According to r2SCAN on r2SCAN+rVV10 geometries, one He atom in OSG (SiCOH) with one methyl group per three Si atoms (modeled as Si30C10O55H30) (remark: not checked against measurements; the glass is a bond-switching model) has a median lowest-site insertion energy E_ins (5 cells, free-gas reference, negative = bound) of 0.00 eV.

At the r2SCAN+rVV10 level, one N2 molecule in SiO2 (amorphous) (remark: a learned potential made the glass) shows a median lowest-site insertion energy E_ins (5 cells, free-gas reference, negative = bound) of -0.28 eV and an incorporation energy with zero-point correction at the most stable site (from the free gas, negative if exothermic, median over 5 cells) of -0.26 eV.